DFT results

r²SCAN gives an O atom (bonded to 1 Ga and 3 Zn; 3.24 Å from the defect) at interstitial H (charge -1; as a hydroxyl; nearest metals Ga at 2.4 Å, Ga at 2.5 Å, Zn at 2.5 Å, Zn at 3.2 Å and In at 3.4 Å) in a-InGaZnO4 (low density, 4.75 g/cc) (remark: such values missed their lab check; a learned potential made the glass; metals trap two of the electrons, and in HSE06 such forms are almost never as stable as charge +1; includes a lasting rearrangement of the glass) a NQCC C_Q for ¹⁷O of -1.99 MHz and a ηQ of 0.36.